r2SCAN run on cubic FeAl (iron monoaluminide) (Pm3̄m), tensile axis ∥ [110], all other σij = 0 (remark: a lower, probably false magnetic state was set aside; run without spin, though a magnetic state lies lower at the highest stress; past the first instability in r2SCAN) finished: length of the most stretched Fe–Al bond at 7.5% tensile strain = 2.560 angstrom, length of the most stretched Fe–Al bond at 10% tensile strain = 2.598 angstrom, length of the most stretched Fe–Al bond at 12.5% tensile strain = 2.638 angstrom, length of the most stretched Fe–Al bond at 15% tensile strain = 2.678 angstrom, length of the most stretched Fe–Al bond at 17.5% tensile strain = 2.720 angstrom, length of the most stretched Fe–Al bond at 20% tensile strain = 2.761 angstrom